{"compound": "amorphous SiO2 with 4.1 OH per 100 Å² of surface", "system": "reaction Mo(CO)6 → Mo(CO)5* + CO at a full inhibitor layer of bis(dimethylamino)dimethylsilane (bound by SiMe2(NMe2)2 + H* → SiC4H12N* + C2H7N; 2.1 per nm²), less one molecule per cell,, in-plane cell area 1.45 nm², pressure of the gas 10 Pa", "method": "transition-state theory on rev-vdW-DF2//r2SCAN+rVV10", "remark": "not checked against measurements; one patch of a glass that a learned potential made; the reference layer relaxed to a lower form; the slab has a lower form; with estimated vibrations", "Arrhenius activation energy Ea with the adsorbed state as initial state, T = 250 °C [eV]": 1.48, "log10 of the surface reaction rate constant relative to the adsorbed state, k in s⁻¹, T = 250 °C": -1.4, "log10(k_−1/s⁻¹) for the reverse step at 250 °C": 10.9, "Ea,des of the gaseous product at 250 °C (Arrhenius) [eV]": 0.08, "log10 of the rate coefficient for desorption of the gaseous product in s⁻¹ at 250 °C": 12.8, "log10 of the probability of reaction per gas-surface collision at 250 °C": -14.1}
{"compound": "pristine Ru(0001)", "system": "reaction Ru(EtCp)2 → C14H17Ru* + H* (by C-H scission; Ru(EtCp)2 = bis(ethylcyclopentadienyl)ruthenium) at a full inhibitor layer of pyridine (bound by pyridine → pyridine*; 2.5 per nm²), less one molecule per cell,, in-plane cell area 1.57 nm², pressure of the gas 10 Pa", "method": "transition-state theory on r2SCAN+rVV10", "remark": "not checked against measurements; with estimated vibrations", "Arrhenius activation energy Ea with the adsorbed state as initial state, T = 250 °C [eV]": 0.99, "log10 of the attempt frequency for reaction from the adsorbed state in s⁻¹ at 250 °C": 12.8, "log10 of the surface reaction rate constant relative to the adsorbed state, k in s⁻¹, T = 250 °C": 3.3, "log10(k_−1/s⁻¹) for the reverse step at 250 °C": 9.4, "log10 of the probability of reaction per gas-surface collision at 250 °C": -3.8}
{"compound": "amorphous Al2O3 with 7.2 OH per 100 Å² of surface", "system": "reaction C6H4N3* + H2 → benzotriazole + H* at a full inhibitor layer of benzotriazole (bound by benzotriazole + OH* → C6H4N3* + H2O; 3.6 per nm²), in-plane cell area 1.11 nm², pressure of the gas 10 Pa", "method": "transition-state theory on rev-vdW-DF2//r2SCAN+rVV10", "remark": "r2SCAN+rVV10 missed its lab check on layers' densities and losses; includes a surface proton's move; one patch of a glass that a learned potential made; other bonds change too; the slab has a lower form", "Arrhenius activation energy Ea with the adsorbed state as initial state, T = 250 °C [eV]": 1.65, "log10 of the surface reaction rate constant relative to the adsorbed state, k in s⁻¹, T = 250 °C": -5.1}
{"compound": "amorphous Si3N4 surface with 4.3 NH2 nm⁻² and 4.3 NH nm⁻²", "system": "reaction [C5H7O2]* + HfI4 → I* + [C5H7O2]HfI3 at a full inhibitor layer of acetylacetone (enol) (bound by Hacac + NH2* → C5H7O2* + NH3; 3.4 per nm²), less one molecule per cell,, in-plane cell area 1.16 nm², pressure of the gas 10 Pa", "method": "transition-state theory on r2SCAN+rVV10", "remark": "not checked against measurements; its edge-sharing tetrahedra may be unusually reactive; one patch of a glass that a learned potential made; the slab has a lower form; with estimated vibrations", "Arrhenius activation energy Ea with the adsorbed state as initial state, T = 250 °C [eV]": 2.17, "log10 of the attempt frequency for reaction from the adsorbed state in s⁻¹ at 250 °C": 13.1, "log10 of the surface reaction rate constant relative to the adsorbed state, k in s⁻¹, T = 250 °C": -7.8, "log10(k_−1/s⁻¹) for the reverse step at 250 °C": -4.7, "Ea,des of the gaseous product at 250 °C (Arrhenius) [eV]": 0.78, "log10 of the pre-exponential of the product desorption step in s⁻¹ at 250 °C": 19.6}